Q: What does DFT-LDA give for zinc-blende SiGe (F-43m)?
A: The shear modulus (Hill average) is 62.21 GPa, the Young's modulus (Hill average) is 150.3 GPa, the energy relative to the Pm structure is -6.80 meV/atom, the Poisson's ratio (Hill average) is 0.208 and the Vickers hardness (empirical estimate) is 9.394 GPa.

Task: estimate the PET-OMat-S (machine-learned potential) result for trigonal Al6AsN3P2 (P31m, #157) (remark: without LO-TO splitting).
Answer: highest zone-center phonon 639 cm⁻¹

Task: estimate the PBE+D3(BJ) result for trigonal ordered In0.5Ga0.5Se0.75Te0.25 (P3m1, #156).
Answer: lattice constant a 3.975 Å, lattice constant c 16.37 Å, density 5.437 g/cm³ and mean distance to the nearest neighbour 2.608 Å

Q: What does r2SCAN meta-GGA give for monoclinic AsB6N5 (Cm, #8) (external pressure of 8 GPa)?
A: The computed smallest direct gap is 1.495 eV.